We ran GGA-PBE on a sheet of InGaS2 (on the lattice of InGaSe2) and found that its minimum optical phonon frequency ω_min at the Γ point (imaginary modes negative) is 53.40 cm^-1.

When L21 YAu2In is calculated with GGA-PBEsol, the minimum optical phonon frequency ω_min at the Γ point (imaginary modes negative) is 69.61 cm^-1.

We ran MEAM (force field) on MnFe2Co2 (Fmmm) and found that its minimum optical phonon frequency ω_min at the Γ point (imaginary modes negative) is 52.52 cm^-1.

We ran GFN1-xTB (tight binding) on Ga5AlNAs5 (Pm, #6) and found that its minimum optical phonon frequency ω_min at the Γ point (imaginary modes negative) is 41.80 cm^-1.

When ZrW3Si8 (Cm, #8) is calculated with SevenNet-l3i5 (machine-learned potential) (remark: doubtful: it relaxed to a cell whose proportions differ from the given one's by over 8%), the minimum optical phonon frequency ω_min at the Γ point (imaginary modes negative) is 16.02 cm^-1.

We ran MACE-MPA-0 (machine-learned potential) on YOs4P12 (Im-3, #204) and found that its minimum optical phonon frequency ω_min at the Γ point (imaginary modes negative) is 32.23 cm^-1.

When BaPb2Ti3O9 (Cmmm, #65) is calculated with GGA-PBE, the minimum optical phonon frequency ω_min at the Γ point (imaginary modes negative) is -217.6 cm^-1.

When ordered Cd0.5Zn0.5O (P3m1, #156) (+1% biaxial strain in the (0001) plane) is calculated with GGA-PBE, the minimum optical phonon frequency ω_min at the Γ point (imaginary modes negative) is 70.77 cm^-1.

We ran PET-OMat-S (machine-learned potential) on LaSi (Cmcm, #63) (on the lattice of YbSi) and found that its minimum optical phonon frequency ω_min at the Γ point (imaginary modes negative) is 104.1 cm^-1.

We ran SevenNet-l3i5 (machine-learned potential) on ordered Ta0.5Nb0.5P (Imm2, #44) (+1.6% biaxial strain in the (001) plane) and found that its minimum optical phonon frequency ω_min at the Γ point (imaginary modes negative) is 126.9 cm^-1.

When CrMoC2 (Pmm2, #25) is calculated with SevenNet-l3i5 (machine-learned potential), the minimum optical phonon frequency ω_min at the Γ point (imaginary modes negative) is 134.4 cm^-1.

When Sn3SeTe2 (P-3m1, #164) is calculated with GGA-PBE, the minimum optical phonon frequency ω_min at the Γ point (imaginary modes negative) is -25.95 cm^-1.

When BaZrPb2O7 (Imma, #74) is calculated with SevenNet-l3i5+D3(BJ) (machine-learned potential), the minimum optical phonon frequency ω_min at the Γ point (imaginary modes negative) is -175.7 cm^-1.

When Ge4S2SeTe (Pmmm) is calculated with SevenNet-0 (machine-learned potential), the minimum optical phonon frequency ω_min at the Γ point (imaginary modes negative) is -174.0 cm^-1.

When ordered CsSnCl1.5Br1.5 (Cm, #8) is calculated with MACE-MPA-0 (machine-learned potential), the minimum optical phonon frequency ω_min at the Γ point (imaginary modes negative) is 23.38 cm^-1.

When AgLi2Sb (Fm-3m, #225) is calculated with MACE-MPA-0 (machine-learned potential), the minimum optical phonon frequency ω_min at the Γ point (imaginary modes negative) is 38.05 cm^-1.

When a two-dimensional (2D) nanosheet of MoTe2 is calculated with CHGNet 0.3.0 (machine-learned potential), the minimum optical phonon frequency ω_min at the Γ point (imaginary modes negative) is 92.12 cm^-1.

We ran GGA-PBE on MoMnNi2 (P4/mmm, #123) (remark: not the ground state) and found that its minimum optical phonon frequency ω_min at the Γ point (imaginary modes negative) is 141.6 cm^-1.

When Hg2AsBr (P3m1, #156) is calculated with MACE-MPA-0 (machine-learned potential), the minimum optical phonon frequency ω_min at the Γ point (imaginary modes negative) is 19.80 cm^-1.

When ordered Hg0.5Zn0.5Se0.5Te0.5 (P3m1, #156) (on the lattice of CdZnSeTe) is calculated with GGA-PBEsol, the minimum optical phonon frequency ω_min at the Γ point (imaginary modes negative) is 29.80 cm^-1.

When YZn3C2 (P6/mmm, #191) is calculated with PET-OMat-S (machine-learned potential), the minimum optical phonon frequency ω_min at the Γ point (imaginary modes negative) is -294.7 cm^-1.

We ran GGA-PBE on MoSiC2 (P6_3mc, #186) (+2% biaxial strain in the (0001) plane) and found that its minimum optical phonon frequency ω_min at the Γ point (imaginary modes negative) is 81.69 cm^-1.

When Ni3SSe2 (P3m1, #156) is calculated with SevenNet-l3i5 (machine-learned potential), the minimum optical phonon frequency ω_min at the Γ point (imaginary modes negative) is 17.01 cm^-1.

When InGaAlSb3 (P3m1, #156) is calculated with GGA-PBE, the minimum optical phonon frequency ω_min at the Γ point (imaginary modes negative) is 35.24 cm^-1.

When hcp Ag is calculated with r²SCAN, the minimum optical phonon frequency ω_min at the Γ point (imaginary modes negative) is 66.90 cm^-1.

When ordered Ga0.6Al0.4As0.8Sb0.2 (R3m, #160) is calculated with PET-OMat-S (machine-learned potential), the minimum optical phonon frequency ω_min at the Γ point (imaginary modes negative) is 39.53 cm^-1.

When Y4Bi3Sb (Pm-3m, #221) (+4.5% shear strain between [110] and [001]) is calculated with r²SCAN, the minimum optical phonon frequency ω_min at the Γ point (imaginary modes negative) is 51.74 cm^-1.

When PdCuP (P-62m) is calculated with PET-OMat-S (machine-learned potential), the minimum optical phonon frequency ω_min at the Γ point (imaginary modes negative) is 44.08 cm^-1.

We ran GFN1-xTB (tight binding) on ordered AlP0.5As0.5 (R3m, #160) and found that its minimum optical phonon frequency ω_min at the Γ point (imaginary modes negative) is 66.72 cm^-1.

When cubic double perovskite Ba2MgWO6 (-1.5% uniaxial strain along [001]) is calculated with GGA-PBE, the minimum optical phonon frequency ω_min at the Γ point (imaginary modes negative) is 110.4 cm^-1, the mean high-frequency relative permittivity is 4.514, the n_avg (long-wavelength limit, mean over directions) is 2.125 and the optical birefringence (extraordinary minus ordinary) is -0.004.

When ordered Mg0.25Zn0.75O (P3m1, #156) is calculated with PET-OMat-S (machine-learned potential), the minimum optical phonon frequency ω_min at the Γ point (imaginary modes negative) is 75.03 cm^-1.

When RuPd2Ni3Si3 (Amm2, #38) is calculated with PET-OMat-S (machine-learned potential), the minimum optical phonon frequency ω_min at the Γ point (imaginary modes negative) is 95.42 cm^-1.